At the r²SCAN on r²SCAN+rVV10 geometries level, intact adsorbed HNEt2 on hydroxylated monoclinic HfO2(-111), with 2.3 terminal OH and 2.3 bridging OH per nm² (coverage 0.76 per nm²) shows a vacuum level with the adsorbate relative to that of the adsorbate-free surface of -0.53 eV. At the r²SCAN on r²SCAN+rVV10 geometries level, reacted XeF2 (split into FXe (on O) and F (on Zn)) on fluorinated ZnO(10-10) surface of wurtzite, 11.9 F per nm² (adsorption density 0.75 nm⁻²) (remark: the surface is metastable, as it has a lower form; other products may be lower) shows a vacuum level with the adsorbate relative to that of the adsorbate-free surface of -0.03 eV. According to r²SCAN on r²SCAN+rVV10 geometries, intact adsorbed Si(nPr)(OMe)3 on hydroxylated (-111) surface of monoclinic ZrO2 with 4.5 bridging OH groups per nm² (adsorption density 0.75 nm⁻²) (remark: a bond of the surface opens) has a vacuum level with the adsorbate relative to that of the adsorbate-free surface of -0.71 eV. At the r²SCAN on r²SCAN+rVV10 geometries level, the adsorbed product of the step S-H* + WF6 → S-WF5* + HF on zinc-blende ZnS(110) at one H2S per top Zn, of which 1/3 have split into SH and H (adsorption density 0.82 nm⁻²) (remark: the surface is metastable, as it has a lower form; the product may have lower forms) shows a vacuum level with the adsorbate relative to that of the adsorbate-free surface of 0.95 eV. At the r²SCAN on r²SCAN+rVV10 geometries level, intact adsorbed SiCl4 on (10-10) face of beta-Si3N4 bearing 4.5 NH2 and 4.5 NH species per square nanometre (adsorption density 0.76 nm⁻²) shows a vacuum level with the adsorbate relative to that of the adsorbate-free surface of 1.86 eV. At the r²SCAN on r²SCAN+rVV10 geometries level, the adsorbed product of the step O-Hf(NEtMe)3* + O → O-HfO(NEtMe)2* + NEtMe (earlier: Hf(NEtMe)4 binds at O-H and loses NEtMe as HNEtMe) on OH-terminated α-cristobalite SiO2(101) bearing 4.9 single Si–OH groups per square nanometer (adsorption density 0.61 nm⁻²) (remark: the product may have lower forms) shows a vacuum level with the adsorbate relative to that of the adsorbate-free surface of -0.89 eV. At the r²SCAN on r²SCAN+rVV10 geometries level, intact adsorbed BCl3 on clean surface of Al2O3 in the amorphous phase (adsorption density 0.90 nm⁻²) (remark: one small patch, and a learned potential made the glass; at best metastable, as a reacted form is lower; a bond of the surface opens) shows a vacuum level with the adsorbate relative to that of the adsorbate-free surface of 0.32 eV. According to r²SCAN on r²SCAN+rVV10 geometries, reacted CH2 (turned into CH3 (with H from the slab, on Si)) on Si(111):H with a single H on every topmost Si atom (adsorption density 0.87 nm⁻²) (remark: other products may be lower) has a vacuum level with the adsorbate relative to that of the adsorbate-free surface of -0.15 eV. According to r²SCAN on r²SCAN+rVV10 geometries, reacted SiCl4 (split into Cl3Si (on P) and Cl (on In)) on clean InP(110) (adsorption density 0.68 nm⁻²) (remark: other products may be lower) has a vacuum level with the adsorbate relative to that of the adsorbate-free surface of 0.28 eV. According to r²SCAN on r²SCAN+rVV10 geometries, intact adsorbed AlEt3 on bare GaAs(110) (coverage 0.74 per nm²) (remark: partly dissociated, with a bond stretched by over 18%) has a vacuum level with the adsorbate relative to that of the adsorbate-free surface of -0.45 eV. At the r²SCAN on r²SCAN+rVV10 geometries level, reacted SiH2Cl2 (split into ClH2Si (on Cu and O) and Cl (on Cu)) on clean Cu2O(111) (adsorption density 0.81 nm⁻²) (remark: another termination may be more stable; the surface is metastable, as it has a lower form; includes a rearrangement of the slab; other products may be lower) shows a vacuum level with the adsorbate relative to that of the adsorbate-free surface of -0.12 eV. According to r²SCAN on r²SCAN+rVV10 geometries, intact adsorbed SiH2Cl2 on OH/H2O-terminated AlN(0001) (3:1, one adsorbate on each top Al atom) (adsorption density 1.00 nm⁻²) (remark: the slab has an unscreened polarization field; the surface is metastable, as it has a lower form; at best metastable, as a reacted form is lower; a bond of the surface opens) has a vacuum level with the adsorbate relative to that of the adsorbate-free surface of 1.10 eV. According to r²SCAN on r²SCAN+rVV10 geometries, reacted SF6 (split into F3S (on Ge), F (on Ge) and 2 × F (on Si)) on bare Si0.5Ge0.5(100), with buckled dimers (p(2×2)) (coverage 0.82 per nm²) (remark: one random arrangement of the alloy; other products may be lower) has a vacuum level with the adsorbate relative to that of the adsorbate-free surface of 0.84 eV. According to r²SCAN on r²SCAN+rVV10 geometries, intact adsorbed ZnEt2 on hydroxyl-terminated MgO(111) with 13.1 bridging OH groups per square nanometer (adsorption density 1.09 nm⁻²) has a vacuum level with the adsorbate relative to that of the adsorbate-free surface of 1.54 eV. According to r²SCAN on r²SCAN+rVV10 geometries, reacted acetic acid (split into C2H3O2 (on C and Si) and H (on C)) on bare 4H-SiC(11-20) (coverage 0.93 per nm²) (remark: other products may be lower) has a vacuum level with the adsorbate relative to that of the adsorbate-free surface of -0.21 eV. According to r²SCAN on r²SCAN+rVV10 geometries, intact adsorbed AlCl3 on clean anatase TiO2(101) surface (adsorption density 0.86 nm⁻²) has a vacuum level with the adsorbate relative to that of the adsorbate-free surface of 0.73 eV.